Simulation summary

[PET-MAD-S 1.6 (machine-learned potential)] Ag2Ga2SeS3 [C2]: enthalpy of mixing ΔH_mix from the I-42d end members AgGaS2 and AgGaSe2 = 3.078 meV atom⁻¹